Calculated properties

SiHOH(a) → OH(a) + SiH(a) at the Si-terminated WSi2(112) surface, tetragonal polymorph / optB88-vdW//rev-vdW-DF2 (remark: the same calculation in rev-vdW-DF2 missed its lab check) / barrier height from the adsorbed reactant to the transition state 0.41 eV
Hf(NH)Cl3* → HfNCl3* + H* on Hf/N-terminated HfN(100) / r2SCAN+rVV10//rev-vdW-DF2 (remark: the same calculation in rev-vdW-DF2 missed its lab check; the program warned about an electronic state) / barrier height from the adsorbed reactant to the transition state 1.82 eV
the reaction Ir(CH2CHCH2)* → Ir(CH2CHCH)* + H* on Ir(111) / r2SCAN+rVV10//rev-vdW-DF2 (remark: the same calculation in rev-vdW-DF2 missed its lab check) / barrier height from the adsorbed reactant to the transition state 0.84 eV
decomposition of surface-bound CH2NH2 to surface-bound CHNH2 and hydrogen adatom on Co(0001) / rev-vdW-DF2 (remark: this method missed its lab check) / barrier height from the adsorbed reactant to the transition state 0.54 eV
TiH(NH)F* → Ti(NH)F* + H* on N/Ti-terminated TiN(100) / r2SCAN+rVV10//rev-vdW-DF2 (remark: the same calculation in rev-vdW-DF2 missed its lab check) / barrier height from the adsorbed reactant to the transition state 1.45 eV
the reaction MoO(NH)Cl* → MoO(HCl)N* on Mo/N-terminated β-Mo2N(001) / optB88-vdW//rev-vdW-DF2 (remark: the same calculation in rev-vdW-DF2 missed its lab check) / barrier height from the adsorbed reactant to the transition state 2.52 eV
AlBr2Cl* → AlBrCl* + Br* on the Al-terminated Al3Ti(110) surface / rev-vdW-DF2 (remark: this method missed its lab check) / barrier height from the adsorbed reactant to the transition state 0.12 eV / apparent activation barrier, referenced to the gas-phase reactant -2.04 eV
surface decomposition of COOH* to CO2* + H* on the Si termination of tetragonal-phase MoSi2(112) / optB88-vdW//rev-vdW-DF2 (remark: the same calculation in rev-vdW-DF2 missed its lab check) / barrier height from the adsorbed reactant to the transition state 0.17 eV
the reaction Nb(CH3NCH2)* → Nb* + CH3NCH2* on Si-terminated NbSi2(10-12) / rev-vdW-DF2 (remark: this method missed its lab check; the surface itself rearranges) / barrier height from the adsorbed reactant to the transition state 1.19 eV
the reaction SiH2Cl2* → SiH2Cl* + Cl* on Co/Si-terminated CoSi(100) / rev-vdW-DF2 (remark: this method missed its lab check; it probably has a faster way to split) / barrier height from the adsorbed reactant to the transition state 0.42 eV / apparent activation barrier, referenced to the gas-phase reactant -1.24 eV
CNH* → CN* + H* on the Si-terminated TaSi2(10-12) surface / optB88-vdW//rev-vdW-DF2 (remark: the same calculation in rev-vdW-DF2 missed its lab check; the surface itself rearranges; the barrier may be far too high, as the path may not begin at the reactant's lowest pose) / barrier height from the adsorbed reactant to the transition state 1.33 eV
CCHCHCC(CHC)CHO(ads) → CCHCCHO(ads) + CCHCHC(ads) on Ru(10-15) / rev-vdW-DF2 (remark: this method missed its lab check) / barrier height from the adsorbed reactant to the transition state 0.55 eV
CHC* → C2* + H* on the Si-terminated NiSi2(111) surface / rev-vdW-DF2 (remark: this method missed its lab check) / barrier height from the adsorbed reactant to the transition state 1.29 eV
reaction Ta(HI)N* → TaN* + HI* on N-terminated ε-TaN(10-11) / optB88-vdW//rev-vdW-DF2 (remark: the same calculation in rev-vdW-DF2 missed its lab check; the saddle is mainly another motion than the bond's breaking; further bonds break past the saddle) / barrier height from the adsorbed reactant to the transition state 0.51 eV
CHNH2* → CNH2* + H* on the Si-terminated CoSi2(111) surface / r2SCAN+rVV10//rev-vdW-DF2 (remark: the same calculation in rev-vdW-DF2 missed its lab check) / barrier height from the adsorbed reactant to the transition state 0.85 eV
elementary step CH3NC* + * → CH3N* + C* on Mo(321) / RPBE//rev-vdW-DF2 / barrier height from the adsorbed reactant to the transition state 0.84 eV
cyclo[CH2CH2CH2CHCH]* → cyclo[CH2CH2CHCHCH]* + H* on δ-Ni2Si(100) with Ni termination, lattice axes ordered b < a < c / rev-vdW-DF2 (remark: this method missed its lab check) / barrier height from the adsorbed reactant to the transition state 0.88 eV / apparent activation barrier, referenced to the gas-phase reactant -0.69 eV
reaction CH3C* → CH3* + C* on Si-terminated TiSi(210) (axes b < c < a) / RPBE//rev-vdW-DF2 / barrier height from the adsorbed reactant to the transition state 2.08 eV
reaction BC* → B* + C* on Si-terminated PtSi(011) (axes b < a < c) / rev-vdW-DF2 (remark: this method missed its lab check; the surface itself rearranges; a much lower path may exist) / barrier height from the adsorbed reactant to the transition state 2.23 eV
the reaction HCOOH* → CHOH* + O* on Rh(211) / r2SCAN+rVV10//rev-vdW-DF2 (remark: the same calculation in rev-vdW-DF2 missed its lab check; the slab's lower magnetic state isn't used) / barrier height from the adsorbed reactant to the transition state 0.94 eV / apparent activation barrier, referenced to the gas-phase reactant -0.26 eV
CH3NH2* dissociation to CH3NH* and H* on C54-phase TiSi2(131) with mixed Si/Ti termination (indexed with a < b < c) / rev-vdW-DF2 (remark: this method missed its lab check) / barrier height from the adsorbed reactant to the transition state 0.99 eV / apparent activation barrier, referenced to the gas-phase reactant -0.64 eV
CH2CCH2(a) → CH2CCH(a) + H(a) on the Al-terminated (001) face of θ-CuAl2 / RPBE//rev-vdW-DF2 (remark: the surface itself rearranges) / barrier height from the adsorbed reactant to the transition state 1.38 eV / apparent activation barrier, referenced to the gas-phase reactant -0.05 eV
CH2OH* → CHOH* + H* on Ru/Si-terminated RuSi(110) with the CsCl structure / RPBE//rev-vdW-DF2 / barrier height from the adsorbed reactant to the transition state 0.63 eV
reaction Rh(CH3NC(CH2)NCH3)(CO)2* → Rh(CO)2* + CH3NC(CH2)NCH3* on Si-terminated MnP-type RhSi(011) (axes b < a < c) / RPBE//rev-vdW-DF2 / barrier height from the adsorbed reactant to the transition state 0.13 eV